DFT results

According to LDA, ordered In₀.₅Ga₀.₅Se in P6₃mc has a lowest optical phonon at the zone centre (negative if imaginary) of 20.61 cm⁻¹.
According to SevenNet-0 (machine-learned potential), Sr₂SbF in P4/mmm has a lowest optical phonon at the zone centre (negative if imaginary) of 51.04 cm⁻¹.
According to SevenNet-0 (machine-learned potential), CoRuSi₄ in P4/mmm has a lowest optical phonon at the zone centre (negative if imaginary) of 98.70 cm⁻¹.
According to r2SCAN, stibiocolumbite (SbNbO₄) (+0.5% biaxial strain in the (001) plane) has a lowest optical phonon at the zone centre (negative if imaginary) of 41.86 cm⁻¹, a mean electronic relative permittivity of 5.568 and a long-wavelength refractive index (mean over directions) of 2.360. Experiment gives unstrained SbNbO4 (stibiocolumbite, Pna21) a refractive index of 2.419 (single crystal, at 589 nm, middle principal value).
At the PET-OMat-S (machine-learned potential) level, TaRuO₄ in Cmmm shows a lowest optical phonon at the zone centre (negative if imaginary) of 36.60 cm⁻¹.
According to LDA, ordered Sn₀.₅Si₀.₅O₂ in Cmmm (+2.25% shear strain between [001] and [010]) has a lowest optical phonon at the zone centre (negative if imaginary) of 135.8 cm⁻¹, a mean electronic relative permittivity of 4.035 and a long-wavelength refractive index (mean over directions) of 2.009.
At the MACE-MPA-0 (machine-learned potential) level, Mg2PbP2 in P-4m2 shows a lowest optical phonon at the zone centre (negative if imaginary) of 68.46 cm⁻¹.
At the GFN1-xTB (tight binding) level, Ga2PAs in P-4m2 (on the lattice of In2PAs) shows a lowest optical phonon at the zone centre (negative if imaginary) of 81.86 cm⁻¹.